Computed values

Ru(0001), with a quarter layer of O in hcp hollows (2×2), surface Ru atom (bonded to O and 9 Ru, and to O of the adsorbate; 1.1 Å below the adsorbate-free surface's top heavy atom; one of 2 alike) beside intact adsorbed O2, coverage 0.99 per nm² by r2SCAN ΔSCF on r2SCAN+rVV10 geometries (remark: at best metastable, as a reacted form is lower) => core-level Ru 3d5/2 binding energy (from the Fermi level, calibrated to one measured line) 280.25 eV, core-level Ru 3d5/2 binding-energy shift (relative to the substrate's own line) 0.26 eV, initial-state part of the Ru 3d5/2 shift (relative to the substrate's own line) 0.29 eV, final-state (screening) part of the Ru 3d5/2 shift (relative to the substrate's own line) -0.03 eV
pristine RuAl(110), surface Ru atom (bonded to 6 Al and 4 Ru, and to Cl of the adsorbate; level with the adsorbate-free surface's top heavy atom; one of 2 alike) beside reacted ClF3 (split into Cl (on Al and Ru), F (on Al and Ru) and 2 × F (on Al)), coverage = 1.00/nm2 by RPBE ΔSCF on r2SCAN+rVV10 geometries (remark: its lab check passed, but had no case like this; its calibration, in a metal, may not carry over; other products may be lower) => core-level Ru 3d5/2 binding energy (from the Fermi level, calibrated to one measured line) 278.58 eV